First-principles data

chlorinated (-111) surface of monoclinic HfO₂ with terminal and bridging Cl coverages of 2.3 and 6.9 nm⁻², respectively, aniline adsorbed, 1.31 nm² of surface per supercell by HSE06-D3(BJ)//r2SCAN+rVV10 (remark: not checked against measurements; includes the strain of a crowded layer) -> molecular adsorption energy (negative if bound) -0.76 eV
clean W(110) surface, tetrakis(dimethylamido)hafnium adsorbed on a full inhibitor layer of (3-aminopropyl)triethoxysilane (bound by APTES → SiC7H18NO2* + C2H5O*; 1.3 per nm²), 1.48 nm² of surface per supercell by optB88-vdW//r2SCAN+rVV10 (remark: not checked against measurements; its electronic state is in doubt; the reference layer relaxed to a lower form) -> molecular adsorption energy (negative if bound) -0.91 eV
amorphous Al₂O₃ with no terminating surface groups, tricarbonyl(trimethylenemethane)ruthenium adsorbed on a full inhibitor layer of (dimethylamino)trimethylsilane (bound by SiMe3(NMe2) → SiC4H12N* + CH3*; 0.9 per nm²), 1.11 nm² of surface per supercell by rev-vdW-DF2//r2SCAN+rVV10 (remark: not checked against measurements; one patch of a glass that a learned potential made) -> molecular adsorption energy (negative if bound) -0.80 eV
clean Ru(0001) surface, tris(tert-butoxy)(hydroxy)silane adsorbed on a full inhibitor layer of butanethiol (bound by BuSH → C4H9S* + ½ H2; 5.7 per nm²), less one molecule per cell,, 1.57 nm² of surface per supercell by rev-vdW-DF2//r2SCAN+rVV10 (remark: not checked against measurements) -> molecular adsorption energy (negative if bound) -0.66 eV
OH-terminated amorphous SiO₂ (4.1 OH nm⁻²), hydridodimethylaluminium adsorbed on a full inhibitor layer of (dimethylamino)trimethylsilane (bound by SiMe3(NMe2) + H* → SiC3H9* + C2H7N; 2.8 per nm²), 1.45 nm² of surface per supercell by rev-vdW-DF2//r2SCAN+rVV10 (remark: not checked against measurements; one patch of a glass that a learned potential made; the slab has a lower form) -> molecular adsorption energy (negative if bound) -0.52 eV
clean Cu(111) surface, bis(N,N'-diisopropylacetamidinato)cobalt adsorbed, 1.48 nm² of surface per supercell by optB88-vdW//r2SCAN+rVV10 (remark: not checked against measurements; a lower, reacted state exists; the adsorbed molecule has a nearly broken bond) -> molecular adsorption energy (negative if bound) -1.91 eV
bare TiN(100) surface, diethylzinc adsorbed on a full inhibitor layer of aniline (bound by aniline → C6H6N* + ½ H2; 4.5 per nm²), less one molecule per cell,, 1.78 nm² of surface per supercell by optB88-vdW//r2SCAN+rVV10 (remark: not checked against measurements; its electronic state is in doubt) -> molecular adsorption energy (negative if bound) -0.96 eV
β-Si₃N₄(0001) with Cl and NH coverages of 6.0 and 6.0 nm⁻², HfCl4 adsorbed, 1.50 nm² of surface per supercell by ωB97M-V//r2SCAN+rVV10 (remark: not checked against measurements) -> molecular adsorption energy (negative if bound) -0.38 eV
hexagonal-phase La₂O₃(0001) hydroxylated to 10.0 OH groups/nm², tricarbonyl(trimethylenemethane)ruthenium adsorbed on a full inhibitor layer of butanethiol (bound by BuSH + OH* → C4H9S* + H2O; 5.8 per nm²), less one molecule per cell,, 1.20 nm² of surface per supercell by HSE06-D3(BJ)//r2SCAN+rVV10 (remark: not checked against measurements; the slab has a lower form; the surface has many forms, and lower ones may exist) -> molecular adsorption energy (negative if bound) -0.63 eV
θ-phase TaN(0001) capped by one monolayer of NH in the next N positions, tetrakis(dimethylamido)hafnium adsorbed, 0.89 nm² of surface per supercell by r2SCAN+rVV10 (remark: not checked against measurements; a structure isn't fully relaxed) -> molecular adsorption energy (negative if bound) -0.97 eV
bare Mo(110), tricarbonyl(cycloheptatriene)molybdenum adsorbed on a full inhibitor layer of acetic acid (bound by AcOH → C2H3O* + O* + ½ H2; 3.9 per nm²), 1.54 nm² cell by rev-vdW-DF2//r2SCAN+rVV10 (remark: not checked against measurements) -> molecular adsorption energy (negative if bound) -0.67 eV
CoSi₂(111) (bare, Si-Co-Si termination), MoCl5 adsorbed on a full inhibitor layer of butanethiol (bound by BuSH → C4H9S* + H*; 3.6 per nm²), 1.10 nm² of surface per supercell by rev-vdW-DF2//r2SCAN+rVV10 (remark: not checked against measurements; the adsorbed precursor is ionized, so this holds only at about one per cell) -> molecular adsorption energy (negative if bound) -1.49 eV